Relaxed structures from a DFT study of Mg on Ga's site next to Sn on Ga's site in Ga2O3 (C2/m)

They can include metastable forms and reference structures, such as a clean host or a free molecule. Learned potentials proposed many of the starting structures, and made any amorphous part.

A periodic cell (Ga66MgO102Sn, charge +1, net moment 1 μB), relaxed in HSE06:
170
Lattice="-3.3664 -4.563 -11.2802 -1.3865 -12.168 5.6401 -10.8923 6.084 -5.6401" pbc="T T T"
Ga -13.568 1.514 -15.262
O -13.096 -4.565 -13.488
O -13.089 -1.524 -13.488
O -13.102 1.522 -13.49
Ga -10.206 -3.045 -12.944
Ga -10.194 -0.002 -12.945
O -9.212 -4.563 -12.643
O -9.213 -1.527 -12.645
Ga -13.439 -6.08 -12.327
Ga -13.435 -3.042 -12.332
Ga -13.421 -0.001 -12.334
O -11.538 0.005 -11.65
O -11.549 -6.086 -11.649
O -5.412 -4.565 -11.64
O -11.547 -3.046 -11.646
O -13.611 -7.613 -10.926
O -7.462 -6.092 -10.933
O -13.607 -4.565 -10.925
O -7.461 -3.048 -10.925
O -13.598 -1.518 -10.925
Ga -11.741 -10.66 -10.239
Ga -11.737 -7.609 -10.244
Ga -5.582 -6.094 -10.227
Ga -11.723 -4.559 -10.246
Ga -5.566 -3.049 -10.235
Ga -11.722 -1.511 -10.244
Ga -11.715 1.526 -10.232
O -9.814 -7.603 -9.922
O -3.669 -6.091 -9.902
O -9.808 -4.557 -9.896
O -9.814 -1.509 -9.914
O -9.802 1.522 -9.922
Ga -8.866 -9.14 -9.808
Ga -8.811 -6.083 -9.656
Ga -8.827 -3.025 -9.672
Ga -8.83 0.004 -9.603
O -12.055 -12.173 -9.072
O -12.066 -9.139 -9.094
O -5.937 -7.622 -9.055
O -12.08 -6.083 -9.105
O -5.911 -4.565 -9.073
O -12.071 -3.032 -9.092
O -5.906 -1.536 -9.066
O -12.052 0.005 -9.075
O -12.045 3.048 -9.074
O -8.399 -9.209 -7.947
O -8.316 -6.08 -7.905
O -8.362 -2.964 -7.881
O -8.364 -12.182 -7.818
O -8.352 0.028 -7.84
Ga -5.457 -13.689 -7.296
Ga -5.434 -10.652 -7.299
Ga -11.619 -9.126 -7.313
Ga -5.442 -7.604 -7.276
Ga -11.656 -6.13 -7.33
Ga -5.39 -4.562 -7.32
Ga -11.659 -3.01 -7.318
Ga -5.45 -1.522 -7.292
Ga -11.597 0.01 -7.299
Ga -11.589 3.047 -7.299
O -10.641 -7.617 -7.065
O -4.458 -12.173 -7.019
O -10.581 -10.633 -7.042
O -4.451 -9.13 -7.017
O -4.441 -6.089 -7.014
O -10.693 -4.564 -7.044
O -4.445 -3.031 -7.007
O -10.616 -1.522 -7.012
O -10.604 1.525 -7.008
O -10.604 4.567 -7.01
Ga -8.683 -13.722 -6.69
Sn -8.702 -4.559 -6.682
Ga -2.535 -3.04 -6.687
Ga -8.702 -1.451 -6.675
Ga -8.69 1.55 -6.681
Ga -8.713 -10.744 -6.562
Mg -8.711 -7.602 -6.602
O -6.797 -13.692 -5.995
O -6.801 -10.647 -6.028
O -12.94 -9.135 -6
O -6.754 -7.616 -5.965
O -12.949 -6.083 -5.996
O -6.741 -4.541 -6.009
O -6.805 -1.526 -6.001
O -6.798 1.522 -6.003
O -8.844 -9.213 -5.27
O -2.703 -4.565 -5.284
O -8.863 -3.011 -5.261
O -2.703 -1.518 -5.28
O -8.853 0.005 -5.272
O -8.853 3.042 -5.276
O -8.852 -12.205 -5.241
O -8.843 -6.033 -5.215
Ga -6.941 -12.189 -4.569
Ga -6.949 -9.13 -4.603
Ga -13.091 -7.603 -4.594
Ga -6.923 -6.122 -4.563
Ga -6.916 -3.016 -4.565
Ga -6.953 0.01 -4.591
Ga -6.959 3.043 -4.592
O -5.044 -15.214 -4.268
O -5.034 -12.176 -4.273
O -5.034 -9.137 -4.261
O -11.167 -7.606 -4.287
O -5.025 -6.09 -4.258
O -11.187 -4.551 -4.29
O -5.021 -3.037 -4.267
O -11.202 -1.503 -4.266
O -5.044 -0.003 -4.27
O -11.185 1.524 -4.266
Ga -4.051 -13.698 -3.976
Ga -4.047 -10.655 -3.975
Ga -10.187 -9.133 -3.986
Ga -4.043 -7.619 -3.984
Ga -4.039 -4.566 -3.989
Ga -10.231 -3.023 -3.956
Ga -4.038 -1.513 -3.987
Ga -10.198 0.007 -3.975
Ga -10.194 3.044 -3.977
Ga -10.22 -6.075 -3.949
O -7.268 -4.558 -3.455
O -7.273 -10.659 -3.44
O -7.307 -7.619 -3.42
O -7.29 -1.514 -3.431
O -7.296 1.521 -3.437
O -3.58 -13.687 -2.206
O -3.594 -10.65 -2.198
O -9.741 -9.116 -2.208
O -3.591 -7.616 -2.204
O -9.738 -6.076 -2.193
O -3.58 -4.566 -2.217
O -9.732 -3.041 -2.204
O -3.582 -1.52 -2.214
O -3.588 1.508 -2.211
Ga -6.838 -10.648 -1.661
Ga -6.846 -4.561 -1.675
Ga -6.834 -1.52 -1.654
Ga -6.841 -7.605 -1.646
O -5.851 -12.17 -1.367
O -5.855 -9.126 -1.36
O -5.851 -6.078 -1.371
O -11.992 -4.561 -1.378
O -5.845 -3.046 -1.372
Ga -3.926 -6.092 -1.072
Ga -3.919 -3.04 -1.078
Ga -3.927 -0.009 -1.055
Ga -3.941 -12.17 -1.042
Ga -3.951 -9.131 -1.039
Ga -10.08 -7.602 -1.047
Ga -10.083 -4.559 -1.04
O -2.065 -9.114 -0.355
O -8.192 -7.607 -0.36
O -2.047 -6.081 -0.359
O -8.181 -4.564 -0.371
O -2.042 -3.044 -0.358
O -4.086 -4.561 0.323
O -4.103 -10.645 0.367
O -4.11 -7.593 0.373
O -10.248 -6.09 0.36
Ga -2.219 -10.643 1.05
Ga -2.196 -4.558 1.045
Ga -2.229 -7.594 1.051
O -6.433 -9.125 1.382
O -6.455 -6.107 1.359
Ga -5.448 -10.648 1.658
Ga -5.44 -7.612 1.683
O -2.53 -12.167 2.205
O -2.549 -9.119 2.208
O -2.581 -6.062 2.215
Ga -2.09 -12.167 3.984

A periodic cell (Ga66MgO102Sn), relaxed in HSE06:
170
Lattice="-3.3664 -4.563 -11.2802 -1.3865 -12.168 5.6401 -10.8923 6.084 -5.6401" pbc="T T T"
Ga -13.553 1.521 -15.261
O -13.102 -4.565 -13.49
O -13.097 -1.526 -13.488
O -13.106 1.522 -13.484
Ga -10.211 -3.045 -12.946
Ga -10.204 -0.003 -12.941
O -9.221 -1.529 -12.65
O -9.216 -4.561 -12.647
Ga -13.443 -6.082 -12.325
Ga -13.45 -3.043 -12.332
Ga -13.434 -0.004 -12.33
O -11.548 -6.082 -11.653
O -5.406 -4.559 -11.641
O -11.554 -3.046 -11.649
O -11.553 -0.004 -11.647
O -13.601 -7.61 -10.925
O -7.459 -6.081 -10.932
O -13.611 -4.563 -10.924
O -7.461 -3.046 -10.925
O -13.607 -1.523 -10.922
Ga -11.725 -4.56 -10.25
Ga -11.715 -10.654 -10.232
Ga -11.709 -7.617 -10.24
Ga -5.571 -6.085 -10.228
Ga -5.56 -3.037 -10.241
Ga -11.723 -1.51 -10.248
Ga -11.713 1.527 -10.234
O -9.797 -7.622 -9.926
O -3.655 -6.079 -9.909
O -9.81 -4.558 -9.902
O -9.811 -1.506 -9.918
O -9.809 1.521 -9.904
Ga -8.82 -6.095 -9.664
Ga -8.829 -3.026 -9.676
Ga -8.804 -9.149 -9.61
Ga -8.808 0.01 -9.636
O -12.062 -12.174 -9.072
O -12.065 -9.138 -9.087
O -5.897 -7.599 -9.067
O -12.078 -6.082 -9.108
O -5.898 -4.552 -9.076
O -12.069 -3.032 -9.095
O -5.905 -1.524 -9.075
O -12.062 0.004 -9.078
O -12.055 3.047 -9.072
O -8.294 -9.219 -7.883
O -8.302 -6.077 -7.919
O -8.367 -2.971 -7.884
O -8.355 0.026 -7.855
O -8.351 -12.191 -7.844
Ga -5.45 -13.689 -7.296
Ga -5.456 -10.649 -7.3
Ga -11.592 -9.126 -7.308
Ga -5.468 -7.608 -7.277
Ga -11.664 -6.126 -7.328
Ga -5.385 -4.56 -7.32
Ga -11.654 -3.008 -7.321
Ga -5.449 -1.518 -7.303
Ga -11.601 0.011 -7.304
Ga -11.594 3.047 -7.299
O -4.458 -12.171 -7.019
O -10.61 -10.653 -7.014
O -4.464 -9.13 -7.018
O -10.658 -7.597 -7.041
O -4.448 -6.092 -7.013
O -10.692 -4.563 -7.048
O -4.442 -3.025 -7.009
O -10.614 -1.519 -7.02
O -10.607 1.525 -7.011
O -10.603 4.565 -7.009
Ga -8.688 -13.691 -6.688
Ga -8.68 -10.645 -6.696
Mg -8.688 -7.672 -6.683
Sn -8.699 -4.575 -6.684
Ga -2.531 -3.037 -6.684
Ga -8.699 -1.452 -6.687
Ga -8.693 1.545 -6.69
O -6.791 -13.701 -6.002
O -6.779 -10.676 -5.994
O -12.939 -9.133 -5.999
O -12.956 -6.075 -5.992
O -6.737 -4.532 -6.012
O -6.803 -1.524 -6.009
O -6.801 1.518 -6.003
O -6.741 -7.594 -5.938
O -8.847 -12.192 -5.277
O -2.708 -4.563 -5.279
O -8.856 -3.019 -5.266
O -2.704 -1.516 -5.275
O -8.855 0.002 -5.28
O -8.855 3.04 -5.275
O -8.834 -9.205 -5.246
O -8.837 -6.04 -5.223
Ga -6.953 -12.167 -4.596
Ga -6.964 -9.131 -4.6
Ga -13.089 -7.608 -4.593
Ga -6.925 -6.131 -4.561
Ga -6.914 -3.024 -4.568
Ga -6.955 0.009 -4.599
Ga -6.966 3.044 -4.59
O -5.033 -15.209 -4.267
O -5.034 -12.178 -4.263
O -11.175 -7.612 -4.27
O -11.179 -4.561 -4.292
O -5.018 -3.035 -4.269
O -11.183 -1.518 -4.282
O -5.044 -0.001 -4.266
O -11.185 1.524 -4.276
O -5.041 -9.133 -4.25
O -5.022 -6.082 -4.25
Ga -4.042 -13.691 -3.975
Ga -4.056 -10.652 -3.974
Ga -10.179 -9.137 -3.989
Ga -4.05 -7.615 -3.976
Ga -10.209 -6.088 -3.96
Ga -4.036 -4.562 -3.973
Ga -10.22 -3.036 -3.959
Ga -4.037 -1.511 -3.978
Ga -10.204 0.005 -3.98
Ga -10.201 3.044 -3.978
O -7.278 -10.659 -3.427
O -7.31 -7.618 -3.407
O -7.261 -4.56 -3.447
O -7.292 -1.515 -3.439
O -7.302 1.517 -3.439
O -3.578 -13.682 -2.201
O -3.594 -10.647 -2.197
O -9.743 -9.117 -2.204
O -3.592 -7.609 -2.198
O -9.738 -6.08 -2.196
O -3.586 -4.56 -2.2
O -9.729 -3.042 -2.204
O -3.586 -1.519 -2.205
O -3.595 1.517 -2.206
Ga -6.837 -10.648 -1.657
Ga -6.831 -4.561 -1.66
Ga -6.836 -1.518 -1.661
Ga -6.838 -7.607 -1.64
O -5.851 -12.169 -1.358
O -5.853 -9.128 -1.353
O -5.846 -6.084 -1.376
O -11.984 -4.562 -1.377
O -5.844 -3.037 -1.382
Ga -3.927 -0.002 -1.053
Ga -3.943 -12.166 -1.037
Ga -3.948 -9.124 -1.038
Ga -10.077 -7.602 -1.045
Ga -3.933 -6.082 -1.042
Ga -10.072 -4.562 -1.038
Ga -3.929 -3.043 -1.045
O -2.059 -9.118 -0.358
O -8.191 -7.61 -0.358
O -2.045 -6.085 -0.365
O -8.182 -4.563 -0.374
O -2.041 -3.037 -0.358
O -4.104 -10.641 0.372
O -4.103 -7.603 0.371
O -10.236 -6.087 0.361
O -4.096 -4.561 0.358
Ga -2.214 -10.648 1.05
Ga -2.213 -7.602 1.047
Ga -2.213 -4.559 1.057
O -6.443 -6.097 1.347
O -6.441 -9.127 1.375
Ga -5.45 -10.643 1.663
Ga -5.45 -7.606 1.667
O -2.532 -12.169 2.208
O -2.531 -9.128 2.205
O -2.523 -6.089 2.2
Ga -2.083 -12.166 3.985

A periodic cell (Ga66MgO102Sn, charge +1, net moment 1 μB), relaxed in DD-r2SCAN (26.5% exact exchange):
170
Lattice="-3.3153 -4.5262 -11.2031 -1.3831 -12.0698 5.6015 -10.7797 6.0349 -5.6015" pbc="T T T"
Ga -13.409 1.502 -15.156
O -12.941 -4.528 -13.395
O -12.935 -1.511 -13.395
O -12.948 1.511 -13.397
Ga -10.093 -3.019 -12.855
Ga -10.081 -0.001 -12.856
O -9.101 -4.526 -12.558
O -9.102 -1.514 -12.56
Ga -13.289 -6.031 -12.241
Ga -13.286 -3.017 -12.246
Ga -13.272 -0.001 -12.249
O -11.418 -6.036 -11.564
O -5.338 -4.528 -11.555
O -11.415 -3.02 -11.561
O -11.407 0.005 -11.566
O -13.467 -7.551 -10.855
O -7.375 -6.043 -10.861
O -13.463 -4.527 -10.854
O -7.374 -3.024 -10.853
O -13.454 -1.505 -10.854
Ga -11.616 -10.574 -10.168
Ga -11.613 -7.547 -10.172
Ga -5.514 -6.045 -10.155
Ga -11.597 -4.521 -10.175
Ga -5.498 -3.025 -10.163
Ga -11.596 -1.498 -10.174
Ga -11.588 1.514 -10.162
O -9.71 -7.54 -9.851
O -9.694 1.51 -9.85
Ga -8.768 -9.066 -9.751
O -3.62 -6.041 -9.83
O -9.701 -4.52 -9.823
O -9.707 -1.497 -9.843
Ga -8.708 -6.035 -9.59
Ga -8.723 -3 -9.605
Ga -8.725 0.004 -9.536
O -11.936 -12.075 -9.008
O -11.946 -9.065 -9.03
O -5.874 -7.561 -8.993
O -11.961 -6.032 -9.041
O -5.848 -4.528 -9.008
O -11.951 -3.007 -9.03
O -5.843 -1.523 -9.002
O -11.931 0.005 -9.012
O -11.925 3.024 -9.011
O -8.298 -9.134 -7.899
O -8.214 -6.031 -7.852
O -8.264 -12.083 -7.765
O -8.263 -2.938 -7.828
O -8.252 0.029 -7.785
Ga -11.501 -9.052 -7.262
Ga -11.542 -6.08 -7.279
Ga -5.33 -4.524 -7.268
Ga -11.545 -2.984 -7.267
Ga -5.398 -13.579 -7.245
Ga -5.373 -10.566 -7.248
Ga -5.382 -7.542 -7.227
Ga -5.392 -1.508 -7.241
Ga -11.48 0.01 -7.249
Ga -11.472 3.022 -7.249
O -4.401 -12.076 -6.973
O -10.466 -10.548 -6.998
O -4.395 -9.056 -6.971
O -10.528 -7.554 -7.022
O -4.385 -6.039 -6.968
O -10.582 -4.527 -6.998
O -4.389 -3.004 -6.961
O -10.502 -1.51 -6.965
O -10.49 1.512 -6.962
O -10.49 4.53 -6.964
Ga -8.588 -13.611 -6.643
Mg -8.617 -7.539 -6.555
Sn -8.608 -4.522 -6.638
Ga -2.498 -3.014 -6.64
Ga -8.607 -1.438 -6.628
Ga -8.595 1.537 -6.634
Ga -8.62 -10.659 -6.515
O -6.725 -10.562 -5.983
O -12.804 -9.061 -5.954
O -6.664 -4.503 -5.963
O -6.728 -1.513 -5.955
O -6.721 1.51 -5.957
O -6.72 -13.582 -5.95
O -6.677 -7.555 -5.921
O -12.815 -6.032 -5.949
O -2.672 -4.528 -5.251
O -8.762 -12.108 -5.207
O -8.754 -9.14 -5.239
O -8.753 -5.983 -5.182
O -8.772 -2.985 -5.228
O -2.671 -1.505 -5.247
O -8.763 0.006 -5.239
O -8.763 3.018 -5.243
Ga -6.878 -9.056 -4.571
Ga -12.962 -7.541 -4.562
Ga -6.883 0.011 -4.559
Ga -6.888 3.018 -4.56
Ga -6.869 -12.09 -4.538
Ga -6.853 -6.072 -4.533
Ga -6.846 -2.991 -4.534
O -11.058 -7.544 -4.253
O -11.076 -4.513 -4.256
O -4.991 -15.091 -4.235
O -4.981 -12.077 -4.24
O -4.982 -9.063 -4.229
O -4.973 -6.04 -4.225
O -4.969 -3.013 -4.234
O -11.091 -1.49 -4.233
O -4.992 -0.003 -4.237
O -11.075 1.513 -4.233
Ga -10.079 -9.059 -3.958
Ga -3.994 -7.557 -3.956
Ga -3.989 -4.529 -3.961
Ga -3.989 -1.5 -3.959
Ga -4.001 -13.586 -3.947
Ga -3.997 -10.568 -3.945
Ga -10.113 -6.026 -3.921
Ga -10.122 -2.998 -3.928
Ga -10.09 0.009 -3.946
Ga -10.086 3.02 -3.948
O -7.208 -10.573 -3.415
O -7.24 -7.557 -3.395
O -7.202 -4.52 -3.431
O -7.224 -1.501 -3.406
O -7.23 1.509 -3.411
O -3.533 -13.575 -2.19
O -3.548 -10.563 -2.182
O -9.637 -9.043 -2.193
O -3.545 -7.555 -2.189
O -9.633 -6.026 -2.177
O -3.534 -4.529 -2.202
O -9.626 -3.016 -2.188
O -3.536 -1.507 -2.199
O -3.543 1.496 -2.195
Ga -6.785 -4.523 -1.665
Ga -6.777 -10.561 -1.649
Ga -6.779 -7.543 -1.634
Ga -6.771 -1.508 -1.642
O -5.792 -12.07 -1.359
O -5.796 -9.052 -1.353
O -5.791 -6.028 -1.363
O -11.874 -4.525 -1.37
O -5.785 -3.022 -1.364
Ga -3.886 -6.043 -1.064
Ga -3.877 -3.016 -1.071
Ga -3.901 -12.071 -1.033
Ga -3.911 -9.056 -1.029
Ga -9.981 -7.541 -1.039
Ga -9.984 -4.522 -1.031
Ga -3.887 -0.009 -1.046
O -8.112 -7.546 -0.353
O -2.025 -6.032 -0.352
O -8.101 -4.527 -0.363
O -2.019 -3.019 -0.351
O -2.044 -9.039 -0.346
O -4.05 -4.524 0.317
O -4.069 -10.558 0.363
O -4.075 -7.531 0.367
O -10.156 -6.04 0.355
Ga -2.201 -10.556 1.043
Ga -2.211 -7.532 1.046
Ga -2.179 -4.521 1.038
O -6.378 -9.052 1.376
O -6.401 -6.06 1.354
Ga -5.396 -10.562 1.648
Ga -5.388 -7.551 1.673
O -2.519 -12.068 2.192
O -2.538 -9.044 2.195
O -2.57 -6.012 2.203
Ga -2.082 -12.069 3.958

A periodic cell (Ga66MgO102Sn), relaxed in DD-r2SCAN (26.5% exact exchange):
170
Lattice="-3.3153 -4.5262 -11.2031 -1.3831 -12.0698 5.6015 -10.7797 6.0349 -5.6015" pbc="T T T"
Ga -13.394 1.508 -15.156
O -12.947 -4.529 -13.398
O -12.942 -1.514 -13.396
O -12.952 1.508 -13.392
Ga -10.098 -3.021 -12.858
Ga -10.09 -0.004 -12.853
O -9.105 -4.525 -12.563
O -9.11 -1.518 -12.566
Ga -13.294 -6.034 -12.24
Ga -13.301 -3.019 -12.247
Ga -13.285 -0.005 -12.245
O -11.417 -6.034 -11.569
O -5.333 -4.523 -11.557
O -11.422 -3.022 -11.566
O -11.422 -0.005 -11.564
O -13.457 -7.549 -10.853
O -7.373 -6.032 -10.861
O -13.467 -4.527 -10.854
O -7.374 -3.023 -10.853
O -13.463 -1.511 -10.852
Ga -11.589 -10.568 -10.162
Ga -11.584 -7.557 -10.17
Ga -5.503 -6.036 -10.159
Ga -11.598 -4.524 -10.181
Ga -5.492 -3.013 -10.17
Ga -11.597 -1.498 -10.179
Ga -11.587 1.513 -10.165
O -9.692 -7.563 -9.857
O -3.606 -6.03 -9.839
O -9.702 -4.523 -9.83
O -9.704 -1.494 -9.848
O -9.702 1.508 -9.833
Ga -8.717 -6.049 -9.6
Ga -8.724 -3.002 -9.609
Ga -8.704 0.01 -9.569
Ga -8.699 -9.076 -9.544
O -11.941 -12.076 -9.01
O -11.945 -9.065 -9.023
O -5.834 -7.538 -9.006
O -11.958 -6.033 -9.046
O -5.835 -4.516 -9.012
O -11.949 -3.008 -9.034
O -5.842 -1.513 -9.012
O -11.941 0.003 -9.016
O -11.935 3.021 -9.01
O -8.2 -6.03 -7.868
O -8.25 -12.093 -7.79
O -8.191 -9.148 -7.83
O -8.267 -2.947 -7.831
O -8.255 0.026 -7.801
Ga -5.398 -10.564 -7.251
Ga -11.473 -9.053 -7.258
Ga -11.55 -6.076 -7.279
Ga -5.325 -4.524 -7.269
Ga -11.539 -2.984 -7.272
Ga -5.39 -1.506 -7.253
Ga -11.484 0.011 -7.255
Ga -5.392 -13.579 -7.247
Ga -5.411 -7.548 -7.23
Ga -11.477 3.022 -7.25
O -4.403 -12.073 -6.973
O -10.494 -10.568 -6.969
O -4.409 -9.056 -6.973
O -10.545 -7.535 -6.995
O -4.392 -6.046 -6.968
O -10.581 -4.526 -7.003
O -4.386 -3.001 -6.964
O -10.5 -1.508 -6.975
O -10.493 1.512 -6.966
O -10.489 4.527 -6.964
Ga -8.592 -13.581 -6.641
Ga -8.585 -10.56 -6.648
Mg -8.592 -7.612 -6.637
Sn -8.605 -4.54 -6.641
Ga -2.494 -3.014 -6.638
Ga -8.605 -1.441 -6.641
Ga -8.598 1.532 -6.643
O -6.714 -13.591 -5.956
O -12.803 -9.06 -5.954
O -6.66 -4.496 -5.966
O -6.727 -1.512 -5.965
O -6.724 1.505 -5.958
O -6.702 -10.591 -5.948
O -6.664 -7.534 -5.893
O -12.822 -6.026 -5.946
O -8.757 -12.094 -5.245
O -8.744 -9.134 -5.213
O -8.747 -5.993 -5.19
O -2.676 -4.527 -5.247
O -8.766 -2.994 -5.233
O -2.672 -1.504 -5.242
O -8.765 0.002 -5.247
O -8.765 3.015 -5.243
Ga -6.881 -12.07 -4.564
Ga -6.892 -9.058 -4.569
Ga -12.961 -7.547 -4.562
Ga -6.884 0.008 -4.567
Ga -6.894 3.019 -4.56
Ga -6.855 -6.082 -4.53
Ga -6.845 -3 -4.537
O -11.068 -4.525 -4.26
O -11.072 -1.506 -4.25
O -4.981 -15.087 -4.234
O -4.982 -12.08 -4.23
O -4.989 -9.06 -4.217
O -11.066 -7.552 -4.237
O -4.97 -6.033 -4.217
O -4.966 -3.01 -4.236
O -4.992 -0.002 -4.234
O -11.074 1.511 -4.245
Ga -10.073 -9.064 -3.96
Ga -10.096 0.005 -3.952
Ga -10.093 3.019 -3.951
Ga -3.992 -13.581 -3.947
Ga -4.006 -10.567 -3.947
Ga -4.001 -7.554 -3.948
Ga -10.102 -6.041 -3.932
Ga -3.987 -4.525 -3.946
Ga -10.111 -3.011 -3.931
Ga -3.988 -1.499 -3.95
O -7.212 -10.574 -3.403
O -7.243 -7.558 -3.383
O -7.195 -4.523 -3.423
O -7.226 -1.503 -3.415
O -7.236 1.504 -3.415
O -3.533 -13.572 -2.186
O -3.548 -10.562 -2.182
O -9.64 -9.044 -2.189
O -3.546 -7.548 -2.183
O -9.634 -6.031 -2.182
O -3.541 -4.524 -2.185
O -9.626 -3.018 -2.189
O -3.541 -1.507 -2.19
O -3.549 1.504 -2.192
Ga -6.774 -1.506 -1.65
Ga -6.776 -10.562 -1.646
Ga -6.776 -7.546 -1.629
Ga -6.769 -4.525 -1.649
O -5.792 -12.071 -1.351
O -5.787 -6.036 -1.369
O -11.866 -4.526 -1.37
O -5.785 -3.013 -1.376
O -5.794 -9.055 -1.346
Ga -3.904 -12.068 -1.028
Ga -3.908 -9.051 -1.029
Ga -9.979 -7.542 -1.037
Ga -3.893 -6.034 -1.034
Ga -9.975 -4.526 -1.031
Ga -3.888 -3.019 -1.038
Ga -3.887 -0.002 -1.045
O -2.037 -9.045 -0.351
O -8.111 -7.55 -0.352
O -2.023 -6.037 -0.359
O -8.102 -4.527 -0.368
O -2.019 -3.013 -0.353
O -4.069 -10.556 0.367
O -4.068 -7.542 0.365
O -10.143 -6.039 0.355
O -4.061 -4.525 0.352
Ga -2.196 -10.563 1.043
Ga -2.195 -7.541 1.04
Ga -2.195 -4.523 1.048
O -6.387 -6.048 1.341
O -6.385 -9.053 1.369
Ga -5.397 -10.557 1.653
Ga -5.396 -7.544 1.657
O -2.521 -12.071 2.194
O -2.519 -9.055 2.191
O -2.511 -6.041 2.185
Ga -2.076 -12.069 3.958

A periodic cell (Ga66MgO102Sn), relaxed in r2SCAN:
170
Lattice="-3.3555 -4.5596 -11.2827 -1.3864 -12.1589 5.6413 -10.8701 6.0794 -5.6413" pbc="T T T"
Ga -13.532 -1.518 -15.259
Ga -13.517 1.52 -15.261
O -13.055 -4.563 -13.493
O -13.05 -1.525 -13.491
O -13.06 1.52 -13.487
Ga -10.192 -3.043 -12.952
Ga -10.185 -0.003 -12.947
O -9.192 -4.558 -12.653
O -9.197 -1.528 -12.658
Ga -13.412 -6.079 -12.328
Ga -13.42 -3.042 -12.336
Ga -13.403 -0.005 -12.333
O -11.52 -6.079 -11.649
O -5.389 -4.557 -11.637
O -11.525 -3.044 -11.646
O -11.524 -0.004 -11.644
O -13.575 -7.605 -10.933
O -7.444 -6.076 -10.94
O -13.586 -4.56 -10.933
O -7.445 -3.045 -10.933
O -13.582 -1.522 -10.931
Ga -11.701 -4.558 -10.252
Ga -11.7 -1.509 -10.25
Ga -11.691 -10.646 -10.234
Ga -11.686 -7.613 -10.241
Ga -5.558 -6.08 -10.229
Ga -5.547 -3.036 -10.241
Ga -11.689 1.524 -10.237
O -9.778 -7.619 -9.925
O -3.646 -6.075 -9.906
O -9.79 -4.556 -9.896
O -9.792 -1.505 -9.916
O -9.79 1.52 -9.9
Ga -8.797 -6.094 -9.665
Ga -8.805 -3.023 -9.678
Ga -8.778 -9.144 -9.607
Ga -8.784 0.01 -9.635
O -12.054 -12.165 -9.074
O -12.058 -9.131 -9.088
O -5.899 -7.594 -9.07
O -12.071 -6.078 -9.111
O -5.901 -4.549 -9.077
O -12.062 -3.03 -9.099
O -5.908 -1.524 -9.077
O -12.054 0.003 -9.08
O -12.048 3.043 -9.075
O -8.258 -9.212 -7.883
O -8.265 -6.083 -7.923
O -8.33 -2.965 -7.889
O -8.32 0.026 -7.856
O -8.314 -12.182 -7.846
Ga -5.443 -13.68 -7.3
Ga -5.449 -10.642 -7.304
Ga -11.572 -9.119 -7.312
Ga -5.462 -7.604 -7.282
Ga -11.649 -6.124 -7.333
Ga -5.375 -4.557 -7.324
Ga -11.638 -3.005 -7.326
Ga -5.441 -1.517 -7.307
Ga -11.583 0.011 -7.309
Ga -11.575 3.044 -7.304
O -10.676 -4.561 -7.056
O -4.446 -12.162 -7.025
O -10.585 -10.645 -7.02
O -4.452 -9.123 -7.025
O -10.633 -7.592 -7.047
O -4.435 -6.09 -7.02
O -4.429 -3.023 -7.015
O -10.591 -1.519 -7.027
O -10.583 1.523 -7.018
O -10.579 4.561 -7.015
Ga -8.667 -13.681 -6.69
Ga -8.661 -10.638 -6.697
Mg -8.668 -7.667 -6.682
Sn -8.681 -4.574 -6.692
Ga -2.522 -3.036 -6.686
Ga -8.68 -1.452 -6.689
Ga -8.673 1.543 -6.692
O -6.773 -13.691 -5.996
O -6.761 -10.668 -5.989
O -12.909 -9.127 -5.994
O -12.928 -6.071 -5.985
O -6.717 -4.532 -6.004
O -6.786 -1.523 -6.004
O -6.783 1.517 -5.998
O -6.725 -7.591 -5.935
O -8.832 -12.182 -5.285
O -8.819 -9.197 -5.253
O -2.705 -4.56 -5.286
O -8.841 -3.013 -5.271
O -2.7 -1.516 -5.282
O -8.84 0.003 -5.287
O -8.84 3.038 -5.282
O -8.822 -6.046 -5.231
Ga -6.939 -12.159 -4.596
Ga -6.951 -9.125 -4.6
Ga -13.066 -7.603 -4.593
Ga -6.913 -6.125 -4.562
Ga -6.903 -3.022 -4.568
Ga -6.942 0.008 -4.599
Ga -6.953 3.041 -4.591
O -5.024 -15.198 -4.263
O -5.026 -12.169 -4.259
O -11.156 -7.608 -4.265
O -11.158 -4.559 -4.289
O -5.01 -3.033 -4.264
O -11.163 -1.517 -4.279
O -5.036 -0.002 -4.261
O -11.165 1.522 -4.273
O -5.032 -9.127 -4.245
O -5.013 -6.078 -4.245
Ga -4.027 -13.681 -3.973
Ga -4.042 -10.645 -3.972
Ga -10.154 -9.131 -3.987
Ga -4.037 -7.61 -3.974
Ga -10.184 -6.085 -3.958
Ga -4.022 -4.559 -3.971
Ga -10.195 -3.034 -3.956
Ga -4.024 -1.511 -3.975
Ga -10.179 0.005 -3.977
O -7.281 -10.652 -3.428
O -7.311 -7.613 -3.408
O -7.264 -4.557 -3.448
O -7.295 -1.513 -3.439
O -7.305 1.515 -3.44
O -3.554 -13.672 -2.2
O -3.569 -10.64 -2.196
O -9.707 -9.112 -2.204
O -3.567 -7.604 -2.198
O -9.702 -6.076 -2.197
O -3.562 -4.557 -2.2
O -9.693 -3.041 -2.204
O -3.562 -1.519 -2.205
O -3.57 1.515 -2.207
Ga -6.83 -10.64 -1.66
Ga -6.823 -4.558 -1.663
Ga -6.828 -1.517 -1.664
Ga -6.83 -7.601 -1.644
O -5.838 -12.16 -1.363
O -5.84 -9.122 -1.358
O -5.833 -6.08 -1.381
O -11.959 -4.56 -1.383
O -5.831 -3.035 -1.388
Ga -3.919 -0.002 -1.054
Ga -3.936 -12.157 -1.037
Ga -3.94 -9.118 -1.038
Ga -10.057 -7.598 -1.046
Ga -3.925 -6.078 -1.042
Ga -10.053 -4.559 -1.039
Ga -3.92 -3.042 -1.046
O -2.053 -9.112 -0.351
O -8.173 -7.605 -0.352
O -2.039 -6.081 -0.359
O -8.165 -4.561 -0.368
O -2.035 -3.035 -0.353
O -4.101 -10.634 0.367
O -4.1 -7.597 0.365
O -10.221 -6.083 0.355
O -4.092 -4.558 0.353
Ga -2.211 -7.597 1.049
Ga -2.212 -10.641 1.051
Ga -2.21 -4.556 1.057
O -6.432 -9.121 1.381
O -6.434 -6.093 1.353
Ga -5.437 -10.635 1.667
Ga -5.437 -7.6 1.67
O -2.546 -12.161 2.209
O -2.545 -9.122 2.206
O -2.536 -6.086 2.2
Ga -2.086 -12.158 3.983
